{"compound": "C13H21NO2", "space_group": "P-1, #2", "method": "r2SCAN+rVV10", "calculated direct band gap [eV]": 4.51}
{"compound": "MnFe5", "space_group": "Cmmm, #65", "method": "DFT (r2SCAN)", "C44 [GPa]": 121, "C55 [GPa]": 110, "C66 [GPa]": 23.4}
{"compound": "NiTeI2", "space_group": "P21/m, #11", "method": "r2SCAN+U+rVV10", "magnitude of the spin contribution to the nickel magnetic moment in the presence of SOC [Bohr magnetons]": 1.34}
{"compound": "Ni3Ge4", "space_group": "C2/m", "method": "DFT (r2SCAN)", "unscreened plasma energy of the conduction electrons [eV]": 4.64, "smallest principal Drude plasma energy ħω_p [eV]": 3.38, "energy of the lowest-lying plasmon [eV]": 18.68, "αs (opaque sample) [%]": 41, "visible transmittance T_vis at a film thickness of 10 nm [%]": 21, "width of the hyperbolic region [eV]": 0.00}
{"compound": "CuAgAu2", "space_group": "P4/mmm, #123", "method": "hybrid DFT (HSE06)", "calculated energy gap [eV]": 0.00}
{"compound": "FeSbF4", "space_group": "C2/m", "method": "r2SCAN+U", "magnitude of the spin contribution to the iron magnetic moment in the presence of SOC [Bohr magnetons]": 3.34}
{"compound": "CrPaO5", "space_group": "C2", "method": "DFT (r2SCAN)", "density-of-states mass of conduction electrons [m0]": 4.6, "effective conduction band density of states (300 K) [cm⁻³]": 2.4e+20, "splitting between the lowest CB and the next like-spin CB [eV]": 0.00, "valence-band hole effective mass [m0]": 5.2, "hole DOS effective mass [m0]": 7.3, "hole effective density of states (Nv) at room temperature [cm⁻³]": 5e+20}
{"compound": "C6O10N10F2", "space_group": "P21/c", "method": "r2SCAN+rVV10", "⟨q_Bader⟩(C) [e]": 0.96, "⟨q_Bader⟩(O) [e]": -0.39, "⟨q_Bader⟩(N) [e]": -0.06, "⟨q_Bader⟩(F) [e]": -0.65}
{"compound": "Sr2Ga7Si", "space_group": "P-4m2, #115", "method": "DFT (r2SCAN)", "cell volume per atom [Å^3/atom]": 20.9}
{"compound": "SrLaMnO4", "space_group": "Cmcm, #63", "method": "r2SCAN+U", "modulus of rigidity [GPa]": 69.4, "E [GPa]": 180, "Poisson's ratio σ": 0.29, "ρ [g/cc]": 6.07, "bulk modulus [GPa]": 145, "universal anisotropy": 0.57}
{"compound": "RbCrVI6", "space_group": "P312", "method": "r2SCAN+U+rVV10", "density-of-states mass of conduction electrons [m0]": 8.6, "effective conduction band density of states (300 K) [cm⁻³]": 6.3e+20, "splitting between the lowest CB and the next like-spin CB [eV]": 0.01, "ΔE from CBM to opposite-spin CBM [eV]": 1.87, "valence-band hole effective mass [m0]": 14, "hole DOS effective mass [m0]": 8.2}
{"compound": "Y3Pt2", "space_group": "P4/mbm, #127", "method": "DFT (r2SCAN)", "cell volume per atom [Å^3/atom]": 23.8}
{"compound": "Mn3Sn2", "space_group": "R-3m", "method": "DFT (r2SCAN)", "modulus of rigidity [GPa]": 46.1, "E [GPa]": 105, "Poisson's ratio σ": 0.13, "ρ [g/cc]": 7.10, "bulk modulus [GPa]": 47.7, "universal anisotropy": 0.08}
{"compound": "Rb6PuO6", "space_group": "R-3, #148", "method": "DFT (r2SCAN)", "electron band mass [m0]": 38.00}
{"compound": "Zn6Ga12Al", "space_group": "R-3", "method": "DFT (r2SCAN)", "ρλ product along the least favorable axis [×10⁻¹⁶ Ω m²]": 13.2}
{"compound": "Hf2Ni2Ir", "space_group": "P4/mbm, #127", "method": "DFT (r2SCAN)", "R(450 nm) [%]": 45, "R(550 nm) [%]": 53, "R(633 nm) [%]": 56, "R(650 nm) [%]": 57}
{"compound": "Ca2Ir4SnGe3", "space_group": "P-4m2, #115", "method": "DFT (r2SCAN)", "3d-projected local density of states at the Fermi level per eV per calcium atom": 0.30, "5d-projected local density of states at the Fermi level per eV per iridium atom": 0.39, "5s-projected local density of states at the Fermi level per eV per tin atom": 0.047, "5p-projected local density of states at the Fermi level per eV per tin atom": 0.38, "4s-projected local density of states at the Fermi level per eV per germanium atom": 0.045, "4p-projected local density of states at the Fermi level per eV per germanium atom": 0.29}
{"compound": "MoNiPt6", "space_group": "P4/mmm, #123", "method": "DFT (r2SCAN)", "modulus of rigidity [GPa]": 99.3, "E [GPa]": 264, "Poisson's ratio σ": 0.33, "ρ [g/cc]": 18.6, "bulk modulus [GPa]": 257, "universal anisotropy": 0.35}
{"compound": "Au8Al", "space_group": "I4/mmm, #139", "method": "DFT (r2SCAN)", "R(450 nm) [%]": 48, "R(550 nm) [%]": 60, "R(633 nm) [%]": 85, "R(650 nm) [%]": 86}
{"compound": "PbRhH2F8", "space_group": "C2/m, #12", "method": "r2SCAN+rVV10", "electron band mass [m0]": 18.00}
{"compound": "SrCa4Se5", "space_group": "C2/m", "method": "r2SCAN + spin-orbit coupling", "spin-orbit split-off energy [eV]": 0.40, "spin-orbit-induced spin splitting in the valence band [meV]": 0.00, "spin-splitting parameter α of the valence band [eV Å]": 0.00, "conduction band spin-splitting energy [meV]": 0.00, "conduction-band spin-splitting constant α [eV Å]": 0.00}
{"compound": "FePd", "space_group": "P4/nmm", "method": "DFT (r2SCAN)", "interband contribution to ε2 at 0.5 eV": 60, "interband contribution to ε2 at 0.75 eV": 50, "interband contribution to ε2 at 1 eV": 34, "interband contribution to ε2 at 1.25 eV": 22, "interband contribution to ε2 at 1.5 eV": 26, "interband contribution to ε2 at 2 eV": 20}
{"compound": "Tl3YbCl6", "space_group": "P21/c, #14", "method": "r2SCAN+rVV10", "average atomic basin volume of thallium from Bader analysis [Å3]": 30.7, "average atomic basin volume of ytterbium from Bader analysis [Å3]": 13.7, "average atomic basin volume of chlorine from Bader analysis [Å3]": 32.0}
{"compound": "AuSn2Sb2", "space_group": "Pbam, #55", "method": "r2SCAN+rVV10", "occupation n_5d per Au atom": 9.6, "DOS-weighted average of E − EF over occupied Au 5d states [eV]": -5.09, "occupation n_5s per Sn atom": 1.7, "DOS-weighted average of E − EF over occupied Sn 5s states [eV]": -6.74, "occupation n_5p per Sn atom": 2.3, "DOS-weighted average of E − EF over occupied Sn 5p states [eV]": -3.52}